Calculated properties

At the SevenNet-0 (machine-learned potential) level, Ba₂MgB₆O₁₂ (R3̄) shows an E_form of -2.71 eV per atom.